3C-carborundum [#216], substitutional Cd on the C site (Cd$_\text{C}$), charge +1, 3 unpaired electrons, no free-carrier scattering, 1e20 defects/cm³ by r2SCAN + T-matrix and Boltzmann transport (remark: this method missed its lab check on dopants that give free carriers; the defect's scattering is probably a little low; leaves out scattering by the defect's spin or reorientation; may not be converged in the phonon mesh) => κ$_{lat}$ at 300 K with the defect modeled as a pure force-constant perturbation 247 W/mK